hydroxylated α-Al2O3(0001) surface with 15.3 bridging OH groups per nm², Zn atom (bonded to 2 C, and to O of the surface) of intact adsorbed ZnMe2, coverage 0.73 per nm²
functional: r2SCAN on r2SCAN+rVV10 geometries
Bader charge of Zn (ground state): 0.90 e
Bader charge of Zn (with the core hole, counting its charge): 1.47 e
adsorbate's gain of Bader electrons with the core hole (which overstates the charge transfer): 0.13